DFT results

* clean Cu(111), surface Cu atom (bonded to 9 Cu, and to N of the adsorbate; 0.2 Å above the adsorbate-free surface's top heavy atom; one of 2 alike) beside the adsorbed product of the step aniline → NHPh* + H* (aniline dissociates at a bond to H), coverage 1.14 per nm²: r2SCAN on r2SCAN+rVV10 geometries (remark: the product may have lower forms) Q_Bader of Cu (ground state) 0.20 e, Bader charge of Cu with the core hole (hole charge included) 0.69 e, initial-state Cu 2p3/2 CLS range over like atoms (max − min) 0.15 eV